Simulation summary

When a (111)-oriented L12 ScAl3 surface [Pm-3m, no. 221] is calculated with r2SCAN meta-GGA, the surface formation energy is 1.35 J/m^2.
We ran r2SCAN meta-GGA on a (103)-oriented tetragonal Tl24Hg7SnBr40 surface [I-4m2, no. 119] (remark: perhaps lowered by a distortion) and found that its surface formation energy is 0.12 J/m^2.
We ran optB86b-vdW on a (111)-oriented monoclinic Cu2Te3 surface [C2/m, no. 12] and found that its surface formation energy is 0.44 J/m^2.
We ran r2SCAN meta-GGA on a (10-10)-oriented hexagonal BaSn3 surface [P63/mmc, no. 194] and found that its surface formation energy is 0.41 J/m^2.
We ran r2SCAN meta-GGA on a (0001)-oriented hexagonal Zr5Si3N surface [P63/mcm, no. 193] and found that its surface formation energy is 2.00 J/m^2.
We ran r2SCAN+D4 on the (101) surface of GeNbTe6 [Pm] and found that its surface formation energy is 0.17 J/m^2.
When a (107)-oriented tetragonal Sr2Cr3As2O2 surface [I4/mmm, no. 139] is calculated with r2SCAN+rVV10 (remark: perhaps lowered by a distortion), the surface formation energy is 1.35 J/m^2.
We ran r2SCAN meta-GGA on a (20-23)-oriented hexagonal InHf3N2 surface [P63/mmc, no. 194] and found that its surface formation energy is 1.78 J/m^2.
We ran r2SCAN meta-GGA on a (110)-oriented orthorhombic HfGe surface [Immm, no. 71] and found that its surface formation energy is 1.15 J/m^2.
When the (111) surface of Zr4Pd2O [Fd-3m] is calculated with DFT (PBEsol), the surface formation energy is 1.91 J/m^2.
When the (021) surface of Ag2S [Cmcm] is calculated with r2SCAN meta-GGA (remark: perhaps lowered by a distortion), the surface formation energy is 0.31 J/m^2.
When a (10-1)-oriented monoclinic Zr6ON5 surface [C2/m, no. 12] is calculated with r2SCAN meta-GGA, the surface formation energy is 1.53 J/m^2.